Simulation summary

1. amorphous In-Ga-Zn-O (In:Ga:Zn = 5:1:3), O atom (bonded to 3 In and 1 Ga; 3.31 Å from the defect) at interstitial H (charge -1; as H on metal; nearest metals Zn at 1.7 Å, Zn at 1.9 Å, In at 2.3 Å, Ga at 2.4 Å and Zn at 3.1 Å): r²SCAN (remark: not checked against measurements; a learned potential made the glass; usually not the lowest form at this charge; without the cell's charged background, about 0.2 eV higher per unit of positive charge; with the core hole its sign may differ) initial-state O 1s core-level binding energy shift relative to the O average in the defect-free film 0.57 eV, defect-induced initial-state shift in the O 1s binding energy of the same atom 0.55 eV
2. zinc blende ZnO with Na on 25% of the cation sites and In on 25% of the cation sites, stress-free, one quasi-random Zn24Na12In12O48 cell: r2SCAN+rVV10 O effective coordination number 3.6, mean O bond length 2.030 Å
3. α-cristobalite SiO2(101) surface with 4.9 single silanol groups/nm², reaction Ta-O-H* + InMe3 → Ta-O-InMe2* + CH4 (next cycle's ligand exchange; following O-H* + TaCl5 → O-TaCl4* + HCl and then O-TaCl4* + H2O → O-TaCl3(OH)* + HCl and then O-TaCl3(OH)* + H2O → O-TaCl2(OH)2* + HCl and then O-TaCl2(OH)2* + H2O → O-TaCl(OH)3* + HCl and then O-TaCl(OH)3* + H2O → O-Ta(OH)4* + HCl; the grafted Ta is bonded to one O and one OH of the surface), A_cell = 1.63 nm²: HSE06-D3(BJ)//r2SCAN+rVV10 with a ωB97M-V cluster correction (remark: not checked against measurements) initial-state adsorption energy ΔE_ads (negative if energetically favourable) -1.05 eV, overall reaction energy ΔE (isolated reactants → isolated products) -2.11 eV, E(adsorbed products before desorption) − E(separated reactants) -2.23 eV, energy of desorption of the volatile reaction product 0.12 eV
4. 4H-SiC, Mg atom occupying a Si lattice site paired with a B atom occupying a Si lattice site, 4H polytype, charge 0, C1 symmetry, local vibrational mode: the 2nd highest of 3, in a phonon gap: HSE06 at r2SCAN's lattice (remark: its lab check passed, but had no case like this; the ground state's spin is unsure) vibrational frequency in the harmonic approximation 702 cm-1